Calculated properties

Task: estimate the r2SCAN result for OsGaO4 (P21/c).
Answer: volume 10.4 Å3/atom